First-principles data

Sn2S3Se (space group Cm) by rev-vdW-DF2 (remark: doubtful) -> m<sub>e</sub>* 0.38 m₀
BaPdZn<sub>2</sub> (space group Cmcm, no. 63), (001) face, 11.3 Å thick film by DFT (r2SCAN) -> E<sub>vac</sub> − E<sub>F</sub> 3.46 eV
Ba4PdSeI2 (space group P2/m), neutral Se-on-Pd antisite, 32-atom cell by hybrid DFT (HSE06) -> density of states within about 0.4 eV of the Fermi energy 0.580 states/eV per atom
Ta<sub>2</sub>W, (001) film, approximately 10 Å thick, with V on the outermost Ta sites by HSEsol -> calculated E<sub>gap</sub> 0.00 eV
Ba<sub>4</sub>CuPt<sub>7</sub> (space group P2/m, no. 10), dopants on mutually distant sites by GAM (remark: doubtful: it includes the strain energy of another functional's geometry) -> pair interaction energy E<sub>int</sub> (negative values indicate attraction) -0.016 eV
GaAl<sub>2</sub>As<sub>3</sub> (space group Cmc2<sub>1</sub>, no. 36), (110) face, 12.0 Å thick film by LAK (remark: doubtful: it includes the strain energy of another functional's geometry) -> surface formation energy 0.72 J m⁻²
SrMgPdSi<sub>2</sub> (space group I-4m2, no. 119), (100) face, 4.2 Å thick film by DFT (PBEsol) -> surface formation energy 1.00 J m⁻²
Ta<sub>4</sub>Ru<sub>3</sub>Al (space group P4/mmm, no. 123), (110) face, 4.2 Å thick film by DFT (r2SCAN) -> density of states within about 0.2 eV of the Fermi energy 0.922 states/eV per atom
Cu<sub>4</sub>Hg<sub>2</sub>PbGeS<sub>6</sub>Se<sub>2</sub> (space group Cm, no. 8) by DFT (PBEsol) -> alloy formation enthalpy from the Cm parent compounds Cu<sub>2</sub>HgPbS<sub>3</sub>Se and Cu<sub>2</sub>HgGeS<sub>3</sub>Se 12.59 meV/atom
InGa<sub>5</sub>TeSe<sub>2</sub>S<sub>3</sub> (space group Cm, no. 8) by rev-vdW-DF2 -> calculated E<sub>gap</sub> 0.75 eV
Hg<sub>3</sub>Zn<sub>3</sub>Se<sub>2</sub>S<sub>2</sub>Te<sub>2</sub> (space group Cm, no. 8) by PET-OMat-S (machine-learned potential) -> transverse elastic wave velocity in the polycrystal 1.689 km s⁻¹, Debye temperature Θ<sub>D</sub> from the average sound velocity 186.1 K
BaCaBiBr (space group R-3m, no. 166) by PET-MAD-S 1.6 (machine-learned potential) -> lowest Γ-point phonon frequency excluding acoustic modes (imaginary reported as negative) 40.17 cm-1
Mg<sub>2</sub>CdZnTe<sub>4</sub> (space group Amm2, no. 38), Cu<sub>Cd</sub> center, site fraction 1/4 by DFT (PBEsol) (remark: doubtful) -> ΔE<sub>sub</sub> 1.37 eV
triclinic Cs2ThH2S4 (space group P-1), phosphorus replacing sulfur (P_S) (next to 2 Th), site fraction 1/16 by DFT (r2SCAN) (remark: doubtful) -> maximum atom-resolved spin moment 0.571 Bohr magnetons
Ti<sub>6</sub>IrPd (space group Pm-3, no. 200), Cu<sub>Ir</sub> center, site fraction 1/4 by r²SCAN+rVV10 -> density of states within about 0.4 eV of the Fermi energy 1.239 states/eV per atom
Nb<sub>2</sub>VAu<sub>2</sub> (space group I4/mmm, no. 139), Mn<sub>V</sub> center, site fraction 1/5 by DFT (r2SCAN) -> density of states within about 0.4 eV of the Fermi energy 0.651 states/eV per atom